Computed values

Q: What does HISS give for a V_Si-Hᵢ pair in α-quartz silicon dioxide in P3₂21 (overall spin moment 0 μB when the defect charge is -1, 1 μB when it is -2) (remark: a lower electronic state was found; one charge is never the lowest (negative U); one vibration describes it poorly; from an extrapolated curve; such values missed their lab check)?
A: The HR factor, q = -2, starting at the q = -1 geometry is 170.